Formula & System & Theory & Remark & Electron affinity [eV] \\
\hline
ScTeCl & sheet, +3% biaxial strain in its plane & r²SCAN & doubtful & 3.63 \\
SnPtS4 & sheet & HSE06@PBE & - & 4.65 \\
Sn2Ge2P2IBr & atomically thin sheet, both in-plane lattice constants changed by -0.75% & GGA-PBE & doubtful & 4.25 \\
ZrPtS2Se2 & atomically thin sheet, ε_xx = +4.5%, other strain components zero, x ∥ shortest lattice vector & MS2 & doubtful & 5.22 \\
hafnium zirconium tin sulfide HfZrSn4S12 & atomically thin sheet & LAK & - & 5.53 \\
BiNbS2Se2 & atomically thin sheet, both in-plane lattice constants changed by +4.5% & revPBE & doubtful & 4.89 \\
ZrSnS2Se2 & atomically thin sheet, both in-plane lattice constants changed by +3% & GGA-PBEsol & - & 5.81 \\
tungsten ditelluride & atomically thin sheet, both in-plane lattice constants changed by +1.5% & GGA-PBE & - & 3.84 \\
In2TeSe & atomically thin sheet, both in-plane lattice constants changed by +1% & LDA & - & 4.16 \\
SnGeSe2 & sheet, +3.2% uniaxial strain in its plane, at right angles to a shortest lattice vector, other dimensions held & HSE & doubtful & 3.16 \\
SnPbSeTe & atomically thin sheet & HSE06@PBE & doubtful & 3.47 \\
cadmium bromide & atomically thin sheet & HSE06@PBE & - & 3.64 \\
BiSbSe2Te & sheet, -1% biaxial strain in its plane & GGA-PBEsol & - & 4.62 \\
PtSSe & atomically thin sheet & GGA-PBE & doubtful & 4.85 \\
Sb2SSeTe & atomically thin sheet, both in-plane lattice constants changed by +4.5% & GGA-PBE & doubtful & 4.77 \\
MoO3 & sheet & HSE03 & - & 6.54 \\